Computed values

* ZrTi₂N₃ (Immm, orthorhombic), +1% biaxial strain in the (010) plane: PBE volume 10.7 Å³ per atom
* MoS₂, 2D slab: LDA ionization energy 6.23 eV